binary-encounter-Bethe (BEB) theory on Hartree-Fock orbitals with an ωB97M-V threshold predicts that gaseous MoO2Cl2(NHMe2) (name: dichloro(dimethylamine)dioxomolybdenum) (remark: not checked against measurements; Hartree-Fock's electronic state may differ from DFT's) has a total electron-impact ionization cross section at 12 eV of 0.164 Å², a total electron-impact ionization cross section at 15 eV of 1.46 Å², a total electron-impact ionization cross section at 20 eV of 5.40 Å², a total electron-impact ionization cross section at 30 eV of 11.7 Å², a total electron-impact ionization cross section at 50 eV of 17.5 Å² and a total electron-impact ionization cross section at 70 eV of 19.1 Å².

ωB97M(2)//PBE0-D3(BJ) gives the gas-phase reaction Sr(OAc)2 → Sr(OAc) + OAc (remark: not checked against measurements) a bond dissociation enthalpy at 298 K of 524.5 kJ/mol.

r²SCAN gives an In atom (bonded to 6 O; 3.76 Å from the defect) at an O vacancy holding one H (charge +1; as H on metal; the missing O was bonded to 3 In and 1 Zn; nearest metals Zn at 1.9 Å, In at 2.1 Å, In at 2.2 Å, In at 2.4 Å and In at 3.6 Å) in amorphous In-Ga-Zn oxide (In:Ga:Zn = 4:1:1) (remark: not checked against measurements; a learned potential made the glass; without the cell's charged background, about 0.2 eV higher per unit of positive charge; with the core hole its sign may differ) an initial-state In 1s binding-energy shift (relative to its element's mean in the defect-free film) of 0.61 eV and an initial-state In 1s binding-energy shift (relative to the same atom without the defect) of 0.46 eV.

r²SCAN-D4//ωB97X-D3(BJ) gives the gas-phase dissociative ionization e⁻ + TiCl3Br → TiCl3⁺ + Br + 2 e⁻ (remark: not checked against measurements) a thermochemical threshold energy at 0 K of 12.19 eV.

HSE06 predicts that an interstitial H defect in the near-interface region of a HfO₂/SiO₂/Si₀.₇₅Ge₀.₂₅(001) stack with the Si₀.₇₅Ge₀.₂₅ strained to match Si (depth 0.4 Å in Si₀.₇₅Ge₀.₂₅ from interface 4 between its lower (001) face and SiO₂, coordinated by 2 Si at q = +1, by 1 Si at q = -1) (remark: one site in one model; one charge is only metastable; its depth differs with its charge; this method missed its lab check; includes rebonding) has a mass-weighted displacement ΔQ between the charge states (+1/-1) of 25.5 amu^½ Å.

HSE06 gives a H–Mg defect pair (Hᵢ–Mg_Si) in 4H-SiC (4H stacking, Q = +1 e, electron spin 1, quasi-cubic (k) Si position, symmetry ≈ Cs) (remark: such values missed their lab check; not corrected for spin contamination) a zero-field splitting D (spin-spin part only) of 1512 MHz and a size of the zero-field splitting E (spin-spin part only) of 157 MHz.

RPBE gives atomic S adsorbed on TiN(111), with a full layer of NH in the places of the next N (coverage 1.08 per nm²) (remark: not checked against measurements; an idealized termination; a bond of the surface opens) an adsorption energy (negative if bound) of -2.92 eV.

ωB97M-V/SMD//B3LYP-D4 gives the breaking of the Ge-O bond in a cluster model of GeO₂, Ge(OH)F₂-OGe(OH)₃, by HF with H₃O⁺ participation in the aqueous phase (3 additional explicit water molecules, 1 M preassociated etchant, associative pathway) (remark: this method missed its lab check) a Gibbs energy of the product complex relative to the separated reactants (25 °C) of 3.6 kJ/mol.

LAK on r²SCAN geometries gives an In atom (neighbours O at 2.07, 2.10, 2.15, 2.21 and 2.21 Å; nearest metal Ga at 3.15 Å; 2.45 Å from the defect) at an O vacancy (charge +1; the missing O was bonded to 3 In and 1 Ga; nearest metals Ga at 2.1 Å, In at 2.1 Å, In at 2.3 Å, In at 2.5 Å and Ga at 3.3 Å) in In-Ga-O in the amorphous phase (In:Ga at. ratio 1:1) (remark: not checked against measurements; a learned potential made the glass; the isotropic part lacks core polarization; this form is never the stable one in HSE06) an isotropic ¹¹⁵In hyperfine coupling of 145 MHz, a principal ¹¹⁵In hyperfine value (smallest in size) of 139 MHz, a principal ¹¹⁵In hyperfine value (middle in size) of 142 MHz and a principal ¹¹⁵In hyperfine value (largest in size) of 156 MHz.

r²SCAN ΔSCF predicts that Zn on the Ga site (Zn_Ga) in InGaZnO₄ (P2/m) (Ga and Zn ordered in rows, charge -1, atom: O with 1 Ga at 1.86 Å and 3 Zn at 1.95 to 2.21 Å, 2.0 Å from the defect) (remark: such values missed their lab check) has a core-level O 1s binding-energy shift (relative to the same site in the perfect crystal) of -0.78 eV, a core-level O 1s binding-energy shift (relative to the mean over O's sites in the perfect crystal) of -0.52 eV, an initial-state part of the O 1s shift (relative to the same site in the perfect crystal) of -0.74 eV and a final-state (screening) part of the O 1s shift (relative to the same site in the perfect crystal) of -0.04 eV.

RPBE on r²SCAN geometries predicts that a Ru dopant on a N site (Ru_N) in ZrN (Fm-3m) (remark: not checked against measurements) has a solution energy (against bulk Ru and N2) of 6.29 eV.

optB88-vdW//rev-vdW-DF2 predicts that iPr-dad adsorbed on Si-terminated NiSi2(111) (iPr-dad: 1,4-diisopropyl-1,4-diazabutadiene) (remark: the same calculation in rev-vdW-DF2 missed its lab check) has an adsorption energy (negative if bound) of -2.84 eV and a formation energy (against CH4(g), NH3(g) and H2(g)) of 5.35 eV.